Computed values

## S_Si substitutional defect at the Σ5 (310)[001] symmetric tilt GB in NiSi₂ (fluorite), substituting on the most open Si site, one solute atom per 0.92 nm²
r2SCAN results
remark: not checked against measurements
E_seg vs. substitutional solute in bulk NiSi₂ (E_seg < 0: segregation favored): -1.09 eV